DFT results

r2SCAN+SOC run on CuAlSeTe (Cc) finished: volume = 24 Å^3/atom
PET-OMAD-S (machine-learned potential) run on Pt2AuZn3 (P4/mmm) finished: heat of formation = -0.5 eV per atom
PET-OMAD-S (machine-learned potential) run on K3Cu3Sb2 (R-3m) finished: volume = 27 Å^3/atom
HSE run on LiLuNiSn (F-43m) finished: a = 6.438 angstrom, density ρ = 8.944 g/cc, nearest-neighbor distance averaged over all atoms = 2.788 angstrom, smallest first-neighbour distance of tin = 2.788 angstrom, longest Sn bond length in the first coordination shell = 2.788 angstrom
BEEF-vdW run on Li2Ba2ZrSe3S2 (C2/m) finished: heat of formation = -1.7 eV per atom
GGA-PBEsol run on CsK2Al3Bi3H3 (R3) finished: heat of formation = -0.3 eV per atom
GGA-PBEsol run on Na2HgSiS2Se2 (Fmm2) finished: heat of formation = -0.7 eV per atom
MACE-MPA-0 (machine-learned potential) run on MgTa2C (R3m) (remark: without LO-TO splitting) finished: highest-frequency Γ mode without LO–TO splitting = 506 cm^-1
GGA-PBEsol run on AgCuHgSnS4 (I-4) finished: GH = 19.66 GPa, E_VRH = 53.80 GPa, c11 = 84.67 GPa, c12 = 61.87 GPa, c13 = 60.03 GPa, c33 = 80.91 GPa
r2SCAN+D3(BJ)-ATM run on BaCaOsO6 (P3) (remark: doubtful: it includes the strain energy of another functional's geometry) finished: E_mix (ref. Ca2OsO6 and Ba2OsO6, both P-3) = 44.66 meV/atom
r²SCAN run on Ti3Co2Cu (P4/mmm) finished: softest optical mode frequency at q = 0 (negative if unstable) = 113.5 cm^-1
MS-PBEl run on Cs2AgAuTiS4 (C222), at 2 GPa finished: calculated minimum direct band gap = 1.987 eV
mTASK run on H5NCl2 (Imm2) (remark: doubtful) finished: directionally averaged hole effective mass (harmonic mean) = 2.221 m_e
HISS run on V2W (P-3m1) finished: calculated band gap Eg = 0.0 eV
HSE run on ordered Cs0.75Rb0.25Br0.75I0.25 (Amm2) (remark: doubtful: it includes the strain energy of another functional's geometry) finished: E_mix (ref. Rb4Br3I and Cs4Br3I, both Cmmm) = 2.094 meV/atom
HSE03 run on Co2NiAl (P4/mmm) finished: softest optical mode frequency at q = 0 (negative if unstable) = 173.8 cm^-1